Simulation summary

| Compound | Case | Functional | Remark | Electron-impact TICS at 50 eV [Å²] | Electron-impact TICS at 70 eV [Å²] | Electron-impact TICS at 100 eV [Å²] | Electron-impact TICS at 200 eV [Å²] | Electron-impact TICS at 500 eV [Å²] | Electron-impact TICS at 1000 eV [Å²] |
|---|---|---|---|---|---|---|---|---|---|
| gaseous Si(NEt2) | name: (diethylamido)silicon | binary-encounter-Bethe (BEB) theory on Hartree-Fock orbitals with an ωB97M-V threshold | not checked against measurements | 16.0 | 16.6 | 15.9 | 12.3 | 7.09 | 4.27 |
| gaseous AlH2 | name: aluminium dihydride | binary-encounter-Bethe (BEB) theory on Hartree-Fock orbitals with an ωB97M-V threshold | not checked against measurements | 4.86 | 4.62 | 4.10 | 2.86 | 1.52 | 0.888 |
| gaseous MgCp | name: (cyclopentadienyl)magnesium | binary-encounter-Bethe (BEB) theory on Hartree-Fock orbitals with an ωB97M-V threshold | not checked against measurements | 13.9 | 14.1 | 13.3 | 10.1 | 5.79 | 3.47 |
| gaseous BiPh | name: phenylbismuth | binary-encounter-Bethe (BEB) theory on Hartree-Fock orbitals with an ωB97M-V threshold | not checked against measurements | 16.9 | 17.3 | 16.4 | 12.6 | 7.20 | 4.32 |